Calculated properties

r²SCANh run on tin(IV) oxide in I-42d, #122 finished: calculated band gap = 3.7 eV [expt.: SnO2 (P42/mnm): band gap 3.5 eV (approximate)]
GGA-PBEsol run on LiCuS in P63/mmc, #194, +3% biaxial strain parallel to (0001) finished: calculated band gap = 0.5 eV [expt.: LiCuS (phase not stated): optical gap 2.0 eV (indirect transition assumed, sputtered film, optical transmission and reflection)]
GFN1-xTB (tight binding) run on GaB3N3P in Pmm2, at 2 GPa finished: calculated band gap = 0.8 eV
r²SCAN+rVV10 run on B2 MgSc in Pm-3m, #221 finished: calculated band gap = 0.0 eV